formula, space group, method, result
SrCuPu₂N₄, Cmcm, DFT-r2SCAN, plasma energy ħω_p 1.28 eV; Fermi-surface rms average of v_F 1.38 ×10⁵ m/s; ρ_0λ product 46.1 ×10⁻¹⁶ Ω m²; lowest plasma frequency ω_p 1.14 eV; ħω_p (max) 1.38 eV; resistivity–mean free path product along the best axis 39.0 ×10⁻¹⁶ Ω m²
Nb₅Ga₄, P6₃/mcm, DFT-r2SCAN, Nb 4d orbital occupancy per atom 4.3; occupied Nb 4d band center relative to the Fermi level -2.10 eV; Ga 4s orbital occupancy per atom 1.0; occupied Ga 4s band center relative to the Fermi level -6.90 eV; Ga 4p orbital occupancy per atom 2.2; occupied Ga 4p band center relative to the Fermi level -2.78 eV
AsOF, P2₁/c, r²SCAN+rVV10, shortest As–O bond length 1.77 Å; shortest As–F bond length 1.78 Å
CaRhSi₂, Pnma, DFT-r2SCAN, imaginary part of the interband dielectric function at 3 eV 7.8; imaginary part of the interband dielectric function at 5 eV 7.1
Y(SeO4)Cl, C2/m, DFT-r2SCAN, E_f -1.91 eV atom⁻¹
Ca₂Pt₄GeAs₃, P4̄m2, DFT-r2SCAN, 3d-projected local density of states at the Fermi level per eV per calcium atom 0.35; 5d-projected local density of states at the Fermi level per eV per platinum atom 0.52; 4s-projected local density of states at the Fermi level per eV per germanium atom 0.16; 4p-projected local density of states at the Fermi level per eV per germanium atom 0.38; 4s-projected local density of states at the Fermi level per eV per arsenic atom 0.089; 4p-projected local density of states at the Fermi level per eV per arsenic atom 0.55
HfTi₃N₂, P3̄m1, DFT-r2SCAN, elastic modulus c11 381 GPa; elastic modulus c12 62.6 GPa; elastic modulus c13 90.0 GPa; elastic modulus c33 364 GPa; elastic modulus c44 47.4 GPa; elastic modulus c14 41.6 GPa
L21 Co₂HfSi, -, DFT-r2SCAN, E_f -0.57 eV atom⁻¹
Ni₈P, I4/mmm, DFT-r2SCAN, electric field gradient (EFG) V_zz at phosphorus nuclei -0.02 ×10²¹ V/m²
Ba₂SmMoO₆, P1̄, r²SCAN+U, max. spin moment in a sphere (excl. 4f moments) 0.52 μB
C₁₈H₁₄BrNO₂, P1̄, DFT-HSE06, calculated energy gap 3.01 eV
Sr₂InTeSe₅, Cmc2₁, r²SCAN+rVV10, mean atoms-in-molecules (AIM) charge on Sr 1.54 e; mean atoms-in-molecules (AIM) charge on In 1.08 e; mean atoms-in-molecules (AIM) charge on Te 0.62 e; mean atoms-in-molecules (AIM) charge on Se -0.96 e